DFT results

## bare Mo(110) versus α-cristobalite SiO2(101) with 4.9 Si-H per nm², initial uptake of MoCl5 after the inhibitor aniline (100 Pa; a full layer wherever it stays), precursor partial pressure 10 Pa
transition-state theory on rev-vdW-DF2//r2SCAN+rVV10 (no better than guessing on published processes) results
remark: this method missed its lab check on sticking probabilities; first steps on ideal surfaces, not a film's selectivity; the limits are for a further step that takes 1 s or no time; this approach missed its lab check on selectivity
lower limit of log10 of the uptake rate on Mo(110) over that on H-terminated cristobalite (250 °C): 7.1
lower limit of log10 of the uptake rate on Mo(110) over that on H-terminated cristobalite (400 °C): 5.4
lower limit of log10 of the uptake rate on Mo(110) over that on H-terminated cristobalite (550 °C): 4.4
upper limit of log10 of the uptake rate on Mo(110) over that on H-terminated cristobalite (250 °C): 14.5
upper limit of log10 of the uptake rate on Mo(110) over that on H-terminated cristobalite (400 °C): 8.9
upper limit of log10 of the uptake rate on Mo(110) over that on H-terminated cristobalite (550 °C): 7.3